Simulation summary

orthorhombic Al2ScN3 (Imm2) by PET-OMAD-S (machine-learned potential) => volume 11.6 Å³ per atom
cubic NiCo3 (Pm-3m), at 3 GPa by revTPSS => volume 10.3 Å³ per atom